Computed values

Crystal & Symmetry & System & Functional & Remark & Substitutional energy [eV] \\
\hline
GaInTe$_{2}$ & - & $\mathrm{Cd_{Ga}}$ center in a sheet, 1 in 9 & PBEsol+D3 & doubtful: it includes the strain energy of another functional's geometry & 0.86 \\
As$_{2}$Ga$_{3}$In$_{3}$P$_{4}$ & P3m1 & $\mathrm{Se_{As}}$ center (next to 4 In), 1 in 6 & PBE+D3 & doubtful: it includes the strain energy of another functional's geometry & -0.15 \\
InLiO & Cmmm & $\mathrm{Pb_{In}}$ center, under -0.8% of biaxial strain in the (110) plane (on the ordered crystal's own axes), 1 in 8 & PBEsol & - & 0.46 \\
IrO$_{5}$W & Amm2 & $\mathrm{Ta_{W}}$ center, 1 in 4 & revPBE & doubtful: it includes the strain energy of another functional's geometry & -2.56 \\
O$_{6}$Pb$_{2}$ScTa & Amm2 & $\mathrm{Sb_{Pb}}$ center, 1 in 6 & PBE & - & 1.79 \\
CdCl$_{2}$ & - & $\mathrm{Se_{Cl}}$ center in a sheet, 1 in 24 & r2SCAN & - & 2.68 \\
MgMn$_{4}$O$_{6}$ & P-1 & $\mathrm{Ru_{Mn}}$ center (site 1 of 2), 1 in 12 & AM05 & doubtful: it includes the strain energy of another functional's geometry & 2.45 \\
Al2PSb & P-4m2 & Zn substituting for Al, 1 in 16 & PBEsol & - & 0.74 \\
Ta2O5 & Cmmm & W substituting for Ta, 1 in 8 & r2SCAN & doubtful: it includes the strain energy of another functional's geometry & 3.59 \\
GeSi & P1 & $\mathrm{Al_{Si}}$ center (site 3 of 6), 1 in 12 & rSCAN & doubtful: it includes the strain energy of another functional's geometry & 0.60 \\
InNb$_{3}$ & Pm-3n & $\mathrm{Cd_{In}}$ center, 1 in 8 & PET-OMAD-S (machine-learned potential) & - & 0.66 \\
CGe$_{3}$Si$_{4}$ & Amm2 & $\mathrm{Sb_{Si}}$ center (next to 2 C), 1 in 16 & MACE-MPA-0 (machine-learned potential) & - & 0.01 \\
MgO$_{4}$Zn$_{3}$ & Cm & $\mathrm{Ga_{Zn}}$ center (site 1 of 3), under -2.4% of biaxial strain in the (11-20) plane, 1 in 12 & r2SCAN & - & 0.25 \\
MoS$_{2}$Se$_{2}$Ta & P3m1 & $\mathrm{As_{S}}$ center (next to 3 Ta), 1 in 8 & PBE+D3(BJ) & - & 2.31 \\
In$_{2}$P$_{2}$Sr & P6$_{3}$/mmc & $\mathrm{La_{Sr}}$ center, 1 in 6 & PBE & - & 0.22 \\
Ag$_{2}$Ba$_{2}$CS & P-6m2 & $\mathrm{N_{C}}$ center, 1 in 4 & PBEsol & - & -2.15 \\
ZnSb2O4 & P42/mbc & B substituting for Zn, 1 in 4 & r2SCAN & - & 0.65 \\
CdIn2O4 & I41/amd & Sb substituting for Cd, 1 in 4 & PBE & doubtful: it includes the strain energy of another functional's geometry & 1.31 \\
InN$_{4}$Sc$_{3}$ & P4/mmm & $\mathrm{Pb_{In}}$ center, 1 in 4 & vdW-DF-cx & doubtful: it includes the strain energy of another functional's geometry & 2.35 \\
GeSi$_{7}$W$_{4}$ & Amm2 & $\mathrm{Zn_{Si}}$ center (site 3 of 5), 1 in 14 & PET-OMat-S (machine-learned potential) & - & 1.02 \\
Cd$_{6}$SSe$_{5}$ & R3 & $\mathrm{Sb_{Cd}}$ center (site 3 of 4), 1 in 12 & AM05 & doubtful: it includes the strain energy of another functional's geometry & 2.49 \\
R8 Si & R-3 & C substituting for Si (site 2 of 2), 1 in 32 & MACE-MPA-0 (machine-learned potential) & doubtful & 2.57 \\
C$_{3}$Hf$_{4}$N & Cmmm & $\mathrm{B_{N}}$ center, 1 in 4 & PBE & doubtful: it includes the strain energy of another functional's geometry & 2.90 \\
epsilon-CW$_{2}$ & - & $\mathrm{N_{C}}$ center (site 2 of 2), 1 in 9 & LDA & doubtful: it includes the strain energy of another functional's geometry & -1.03 \\